Calculated properties

formula  case  functional  remark  segregation energy from a substitutional site in bulk CoSi2 (negative if bound) [eV]
Ti in place of Si at the Σ3 (112)[1-10] symmetric tilt boundary of CaF2-structure CoSi2  substituting for Si 2.4 Å from the boundary plane, one solute atom per 1.04 nm²  r²SCAN  not checked against measurements  -0.33